First-principles data

Compound; Case; Method; Remark; Total mass-weighted distortion ΔQ (+1/0) [amu^½ Å]; Largest atom displacement on changing charge state, +1/0 [angstrom]
α-quartz silica; substitutional phosphorus on the silicon site paired with substitutional phosphorus on the silicon site (P_Si–P_Si), total spin moment of 1 μB in the +1 charge state and 0 μB in the 0 charge state; r2SCAN; one charge is never the lowest (negative U); 4.26; 0.62